DFT results

interface between YSi and InAlP₂ (110)
functional: r²SCAN with HSE06 band edges
remark: this method failed a lab check: a barrier's change between two contacts on one III–V crystal; this method failed a lab check: a barrier's change between two nitrides or other such compounds on Si or Ge
electron injection barrier: 1.06 eV
hole injection barrier: 1.17 eV

cubic SrPd₂ (100)/cubic Cu₃NbSe₄ (100) stack
functional: r²SCAN+rVV10 with HSE06 band edges
remark: this method failed a lab check: a barrier's change between two metals on one substrate
electron injection barrier: 0.467 eV
hole injection barrier: 1.68 eV

zircon-structured ZrSiO₄ (101) covered by Pt (111)
functional: r²SCAN+rVV10 with HSE06 band edges
electron injection barrier: 4.11 eV

hexagonal Ru (101̄0)/orthorhombic MoO₃ (100) stack
functional: r²SCAN+rVV10 with HSE06 band edges
remark: this method failed a lab check: a barrier's change between two metals on one substrate
electron injection barrier: 0.232 eV
hole injection barrier: 2.97 eV

I4/mmm TiAl3(001) on Fm-3m CaF2(111), fit 2
functional: r²SCAN+rVV10 with HSE06 band edges
remark: this method failed a lab check: a barrier's change between two metals on one substrate
electron injection barrier: 2.28 eV
hole injection barrier: 7.21 eV

fcc Cu (100)/hexagonal BeO (101̄0) stack
functional: r²SCAN+rVV10 with HSE06 band edges
remark: this method failed a lab check: a barrier's change between two metals on one substrate
electron injection barrier: 5.02 eV
hole injection barrier: 4.57 eV

I4/mmm In(101) on P-3m1 CaI2(0001)
functional: r²SCAN+rVV10 with HSE06 band edges
remark: this method failed a lab check: a barrier's change between two metals on one substrate
electron injection barrier: 1.17 eV
hole injection barrier: 3.11 eV

fcc Al (111)/rhombohedral InF₃ (0001) stack
functional: r²SCAN+rVV10 with HSE06 band edges
remark: this method failed a lab check: a barrier's change between two metals on one substrate
electron injection barrier: 0.204 eV
hole injection barrier: 6.23 eV

Fd-3m PrPt2(111) on Fm-3m Li3Sb(111)
functional: r²SCAN+rVV10 with HSE06 band edges
remark: this method failed a lab check: a barrier's change between two metals on one substrate; 4f levels left out
electron injection barrier: 0.223 eV
hole injection barrier: 0.806 eV

cubic Ir (100)/tetragonal LaOCl (001) stack
functional: r²SCAN+rVV10 with HSE06 band edges
remark: this method failed a lab check: a barrier's change between two metals on one substrate
electron injection barrier: 2.28 eV
hole injection barrier: 3.32 eV

amorphous Ca2Sc2O5 on GaN
functional: r²SCAN with hybrid band edges
remark: a learned potential made the glass; this method failed a lab check: barrier for electrons
conduction band offset (CBO, barrier for electrons): 1.50 eV

rhombohedral PdCoO₂ (0001)/hexagonal WSe₂ (0001) stack
functional: r²SCAN+rVV10 with HSE06 band edges
remark: this method failed a lab check: a barrier's change between two metals on one substrate
electron injection barrier: 0.517 eV
hole injection barrier: 0.899 eV

MAX-phase V₂GaC (0001)/hexagonal Si₃N₄ (101̄0) stack
functional: r²SCAN+rVV10 with HSE06 band edges
remark: this method failed a lab check: a barrier's change between two metals on one substrate
electron injection barrier: 3.07 eV
hole injection barrier: 2.72 eV

cubic ScPt (110)/fluorite-type HgF₂ (110) stack
functional: r²SCAN+rVV10 with HSE06 band edges
remark: this method failed a lab check: a barrier's change between two metals on one substrate
electron injection barrier: -0.195 eV
hole injection barrier: 2.68 eV

TiN (100)/1L MoSSe (Se side down) contact
functional: r²SCAN+rVV10 with HSE06 band edges
remark: this method failed a lab check: a barrier's change between two contacts, against spectra
electron injection barrier: 0.267 eV
hole injection barrier: 1.68 eV

orthorhombic HfSi (210)/hexagonal AlN (112̄0) stack
functional: r²SCAN+rVV10 with HSE06 band edges
remark: this method failed a lab check: a barrier's change between two metals on one substrate
electron injection barrier: 2.52 eV
hole injection barrier: 3.12 eV